DFT results

Compound; Case; Theory; Remark; Standard free energy change ΔG° at 25 °C [kJ/mol]
aqueous conversion of [Zr(C2O4)(OH)3(H2O)]⁻ (distorted octahedral, singlet, ligand bound by 2 carboxyl O) to [Zr(C2O4)(OH)3]⁻ (trigonal bipyramidal, singlet, ligand bound by 2 carboxyl O); "balanced by liquid water; ligand, in any protonation state: oxalate"; PBE0-D3(BJ)/SMD//B3LYP-D4 with no outer waters; not checked against measurements; 8.8
aqueous conversion of [RuO3(OH)(H2O)] (trigonal bipyramidal, doublet) to [RuO3(OH)] (tetrahedral, doublet); water in the balanced reaction taken as liquid; ωB97M-V/SMD//B3LYP-D4 with 12 explicit outer waters and a learned potential's vibrations; "not checked against measurements; unsure by about 10 kJ/mol; spin-contaminated"; 8.0